[r2SCAN+rVV10] clean Mo(110), C atom (bonded to H, 2 C and Ru, and to Mo of the surface) of intact adsorbed RuCp2, coverage 0.89 per nm² (remark: partly dissociated, with a bond stretched by over 18%): length of the C–H bond = 1.09 angstrom, min. C-C bond distance = 1.52 angstrom, maximum bond distance r_max(C–C) = 1.55 angstrom, length of the C–Ru bond = 2.33 angstrom, bond length between adsorbate C and surface Mo = 2.19 angstrom, vertical distance above the highest heavy atom of the adsorbate-free surface = 2.3 angstrom
[r2SCAN+rVV10] bare Cu(111), C atom (bonded to H and 2 C; one of 5 alike) of intact adsorbed SiPh(OMe)3, coverage 0.67 per nm²: length of the C–H bond = 1.09 angstrom, carbon–carbon bond length = 1.40 angstrom, vertical distance above the highest heavy atom of the adsorbate-free surface = 2.7 angstrom
[r2SCAN+rVV10] aminated m-HfO2(001) surface with bridging NH2 and bridging OH coverages of 3.8 and 3.8 nm⁻², respectively, C atom (bonded to H, N and C; one of 2 alike) of intact adsorbed pyridine, coverage 0.95 per nm² (remark: the surface is metastable, as it has a lower form): length of the C–H bond = 1.08 angstrom, length of the C–N bond = 1.34 angstrom, carbon–carbon bond length = 1.39 angstrom, vertical distance above the highest heavy atom of the adsorbate-free surface = 1.9 angstrom
[r2SCAN+rVV10] Ir(111), with a quarter layer of O in fcc hollows (2×2), C atom (bonded to 2 H and 2 C) of intact adsorbed EtCOOH, coverage 0.98 per nm² (remark: at best metastable, as a reacted form is lower): length of the C–H bond = 1.09 angstrom, min. C-C bond distance = 1.50 angstrom, maximum bond distance r_max(C–C) = 1.52 angstrom, vertical distance above the highest heavy atom of the adsorbate-free surface = 3.2 angstrom